Task: estimate the PBEsol result for BaV$_2$CoO$_8$ [P-3] (remark: doubtful).
Answer: formation enthalpy -2.2 eV/atom

Q: What does rVV10 give for a 2D sheet of Pb$_2$GeBr$_6$ [P-31m] (1 ML)?
A: The formation enthalpy is -1.0 eV/atom.

Task: estimate the LDA result for TaMo$_3$Se$_6$Te$_2$ [Cm] (remark: doubtful: it includes the strain energy of another functional's geometry).
Answer: formation enthalpy -0.6 eV/atom

Q: What does r2SCAN+D3(BJ) give for InAl$_3$As$_3$Sb [Cm] (remark: doubtful: it includes the strain energy of another functional's geometry)?
A: The formation enthalpy is -0.4 eV/atom.

Task: estimate the PBEsol result for ZrSnS$_2$Se$_2$ [Pmn2$_1$] (remark: doubtful: it includes the strain energy of another functional's geometry).
Answer: formation enthalpy -0.9 eV/atom

Q: What does r2SCAN+D3(BJ) give for Y$_6$Zn$_3$SiGe$_2$ [C2/m]?
A: The formation enthalpy is -0.6 eV/atom.

Q: What does SG4 give for BaMgAu2Cd [C2] (remark: doubtful: it includes the strain energy of another functional's geometry)?
A: The formation enthalpy is -0.5 eV/atom.

Q: What does PET-OMAD-S (machine-learned potential) give for V$_3$MoGe$_8$ [Immm]?
A: The formation enthalpy is -0.2 eV/atom.

Q: What does HSE06+D3(BJ) give for In$_6$TeS$_2$Se$_3$ [P3m1] (remark: doubtful: it includes the strain energy of another functional's geometry)?
A: The formation enthalpy is -0.6 eV/atom.

Q: What does HSE06 give for Mg4Sc5Rh [P4/mmm] (remark: doubtful: it includes the strain energy of another functional's geometry)?
A: The formation enthalpy is -0.3 eV/atom.

Task: estimate the MACE-MPA-0 (machine-learned potential) result for MgZnSn$_2$P$_4$O$_{16}$ [C2/m].
Answer: formation enthalpy -2.3 eV/atom

Q: What does PBEsol give for Mn$_3$Fe$_6$Co$_2$Ni$_4$ [P-1] (remark: doubtful)?
A: The formation enthalpy is 0.0 eV/atom.